Relaxed structures from a DFT study of W substituting for Si at the (131) twin boundary in C54 TiSi2

They can include metastable forms and reference structures, such as a clean host or a free molecule. Learned potentials proposed many of the starting structures, and made any amorphous part.

A slab (Si95Ti48W), relaxed in r2SCAN with the first 24 atoms held:
144
Lattice="6.2638 7.4844 0 -3.5063 7.4844 0 0 0 38.73" pbc="T T F"
Si 1.315 4.378 17.936
Si 2.694 11.862 17.936
Ti 0.093 6.913 18.009
Ti 4.978 6.913 18.009
Si -1.007 9.375 18.069
Si 3.877 9.375 18.069
Si -2.359 6.437 18.291
Si 2.526 6.437 18.291
Si 0.026 1.689 18.4
Si 1.405 9.173 18.4
Ti -1.11 4.064 18.481
Ti 0.269 11.548 18.481
Ti 1.395 2.971 20.236
Si 0.334 5.364 20.227
Ti 2.774 10.455 20.236
Si 1.713 12.848 20.227
Si -0.907 8.068 20.274
Si 3.978 8.069 20.274
Si 0.205 0.783 20.758
Ti -2.143 5.876 20.789
Ti 2.742 5.876 20.789
Si 1.584 8.267 20.758
Si -1.062 3.403 20.951
Si 0.317 10.887 20.951
Si 1.093 1.937 6.495
Ti -0.034 4.477 6.539
Si -1.267 6.99 6.534
Si 3.618 6.99 6.534
Si 2.471 9.421 6.495
Ti 1.345 11.961 6.539
Si 1.173 6.692 7.026
Si 2.552 14.177 7.026
Si 2.394 4.012 7.105
Ti 0.053 9.142 7.096
Ti 4.938 9.142 7.096
Si 3.773 11.497 7.105
Si -1.223 5.549 8.695
Si 3.662 5.55 8.695
Si -0.027 2.969 8.813
Ti -2.409 7.977 8.791
Ti 2.476 7.977 8.791
Si 1.352 10.453 8.813
Ti 1.215 5.131 9.306
Si -1.108 10.135 9.293
Si 3.777 10.135 9.293
Ti 2.594 12.615 9.306
Si 0.037 7.598 9.37
Si 4.922 7.599 9.37
Si -0.063 1.496 11.052
Ti -1.227 3.974 11.074
Si -2.404 6.455 11.096
Si 2.481 6.455 11.096
Si 1.316 8.98 11.052
Ti 0.151 11.458 11.074
Si 0.042 6.115 11.611
Si 4.927 6.116 11.611
Ti -1.122 8.592 11.649
Ti 3.763 8.592 11.649
Si 1.215 3.589 11.654
Si 2.594 11.073 11.653
Si 2.489 4.988 13.309
Si 3.868 12.473 13.308
Ti 1.314 7.462 13.361
Ti 6.199 7.463 13.361
Si 0.149 9.936 13.394
Si 5.034 9.936 13.394
Si 1.216 2.111 13.899
Ti 0.05 4.592 13.93
Si 2.595 9.595 13.899
Ti 1.429 12.076 13.93
Si -1.128 7.067 13.966
Si 3.757 7.067 13.966
Ti 2.49 3.461 15.627
Si 0.143 8.468 15.631
Si 5.027 8.467 15.632
Ti 3.869 10.945 15.627
Si 1.338 5.949 15.657
Si 2.717 13.433 15.657
Si 0.044 3.076 16.224
Si -1.095 5.591 16.159
Si 3.79 5.591 16.16
Si 1.422 10.56 16.224
Ti -2.293 8.087 16.256
Ti 2.591 8.087 16.256
Ti 0.244 6.986 22.458
Ti 5.127 6.981 22.454
Si -0.932 9.44 22.494
Si 3.952 9.439 22.498
Si 1.446 4.512 22.565
Si 2.823 11.993 22.562
Ti 0.141 2.383 23.059
Si -1.004 4.841 23.064
Si 3.88 4.838 23.058
Si -2.204 7.373 23.124
Si 2.678 7.372 23.126
Ti 1.517 9.865 23.061
Ti 2.594 3.53 24.823
Si 1.42 5.989 24.818
Si 0.275 8.526 24.846
Si 5.158 8.52 24.831
Ti 3.974 11.003 24.823
Si 2.801 13.464 24.789
Si -2.174 8.868 25.328
Si 2.718 8.86 25.346
Si 0.15 3.904 25.408
Ti -1.025 6.39 25.378
Ti 3.864 6.376 25.359
Si 1.531 11.382 25.402
Si -1.129 2.496 27.067
Si -2.304 5.028 27.108
Ti -3.437 7.513 27.058
Ti 1.426 7.548 27.099
Si 0.247 10.015 27.086
Si 2.586 5.122 27.231
Si 1.501 12.887 27.648
Ti 1.314 2.913 27.651
Si 0.147 5.392 27.693
Si -1.029 7.927 27.689
Si 3.905 7.868 27.65
Ti 2.692 10.386 27.666
Si -2.318 6.486 29.309
Si 0.044 1.571 29.41
Ti -1.181 4.001 29.415
Ti 0.232 11.52 29.43
W 2.55 6.672 29.534
Si 1.377 9.046 29.462
Ti 5.088 6.889 29.931
Si 3.876 9.275 29.921
Si -1.041 9.386 29.936
Si 1.271 4.45 29.986
Ti 0.024 6.897 29.982
Si 2.68 11.963 30.039
Si 0.027 2.932 31.637
Ti -2.322 8.031 31.638
Si 1.393 10.422 31.617
Si -1.198 5.544 31.706
Si 3.715 5.635 31.7
Ti 2.565 8.1 31.749
Si 1.304 5.891 32.068
Ti 2.464 3.403 32.203
Ti 3.859 10.851 32.187
Si 2.62 13.353 32.218
Si 5.023 8.303 32.278
Si 0.061 8.428 32.275
